Y2Cu6Al [P-3m1, #164]; DFT (PBEsol); lowest optical phonon at the zone centre (negative if imaginary) 100.7 cm⁻¹
BeZn7Te8 [Amm2, #38], Al dopant on a Zn site (site 1 of 4), 1 in 14; r2SCAN+D3(BJ)-ATM+SOC (remark: doubtful: it includes the strain energy of another functional's geometry); substitution energy 1.60 eV